TiMo2VS8 [P3m1, no. 156] / vdW-DF2 / density of states within about 0.4 eV of the Fermi energy: 0.286 states/eV per atom / spin polarization P close to the Fermi level: -18.44 % / largest local magnetic moment (spin contribution): 0.936 μB
PtPd2Cu [Cmcm, no. 63], (001) surface plane, film 7.6 angstroms in thickness / r²SCAN / E_surf: 1.79 J/m2
anti-K2NiF4-type K4OBr2, neutral missing oxygen atom, simulation box of 35 atoms / r2SCAN+rVV10 / calculated largest Eg near the Fermi energy: 1.125 eV / calculated gap between the highest occupied and lowest unoccupied levels: 0.245 eV
SrPtO3 [R-3, no. 148], (11-20) surface plane, film 11.1 angstroms in thickness / GGA-PBEsol / E_surf: 1.02 J/m2
In5Te2SeS2 [R-3m] / GGA-PBEsol / average volume per atom: 25.2 A^3/atom
RbGeF2Cl [P21/m, no. 11], (010) surface plane, film 18.0 angstroms in thickness / HISS (remark: doubtful: it includes the strain energy of another functional's geometry) / E_surf: 0.12 J/m2
Sr2PtZn [P21/m, no. 11] / N12 / density of states within about 0.2 eV of the Fermi energy: 0.542 states/eV per atom
Ca4Cu [Pm-3m, no. 221] / HSE06 (remark: doubtful) / density of states within about 0.4 eV of the Fermi energy: 0.795 states/eV per atom
BeZnTe2 [I-42d, no. 122] / PET-OMAD-S+D3(BJ) (machine-learned potential) / lowest ω_opt(Γ) (< 0 if imaginary): 66.80 cm^-1
Mg6LaIn2 [P4/mmm, no. 123], substitutional cadmium impurity at the indium site, 1/8 substitution / rMS-RPBEl / density of states within about 0.4 eV of the Fermi energy: 0.412 states/eV per atom
Co2AlSi2 [P-3m1, no. 164], substitutional niobium impurity at the aluminum site, 1/6 substitution / r²SCAN / density of states within about 0.4 eV of the Fermi energy: 0.284 states/eV per atom
alumina [C2/c, no. 15] / HSE06 / unit-cell parameter a: 8.756 Å / unit-cell parameter b: 5.703 Å / lattice parameter c: 5.088 Å / mass per unit volume: 2.920 g/cm^3 / average nearest-neighbour interatomic distance: 1.782 Å / cell angle beta (conventional cell): 114.1 degrees [observed: Al2O3 (phase not stated): density = 3.98 g/cm³ (single crystal, whisker)]
Ba2MgAu [P4/mmm, no. 123], (110) surface plane, film 5.7 angstroms in thickness / r²SCAN / density of states within about 0.2 eV of the Fermi energy: 1.035 states/eV per atom
MgS [P42/mnm] / LDA (VWN) / calculated energy gap: 3.14 eV
full-Heusler HfNi2Sn [Fm-3m, no. 225], substitutional tungsten impurity at the hafnium site, 1/8 substitution / PET-MAD-S 1.6 (machine-learned potential) / energy of substitution: 2.98 eV
SbSe [C2/m, no. 12], freestanding sheet, 1 monolayer / TM (remark: doubtful: it includes the strain energy of another functional's geometry) / E_form: -0.07 eV/atom